Simulation summary

a-InGaZnO4 cooled at a rate of 3 × 10¹² K/s, O atom (bonded to 2 In and 1 Ga; 3.89 Å from the defect) at interstitial H (charge +1; as a hydroxyl; nearest metals Zn at 2.4 Å, In at 2.6 Å, In at 2.7 Å, In at 2.8 Å and In at 2.8 Å) | r²SCAN (remark: not checked against measurements; a learned potential made the glass; without the cell's charged background, about 0.2 eV higher per unit of positive charge; with the core hole its sign may differ) | initial-state O 1s binding-energy shift (relative to its element's mean in the defect-free film): 0.20 eV | initial-state O 1s binding-energy shift (relative to the same atom without the defect): 0.01 eV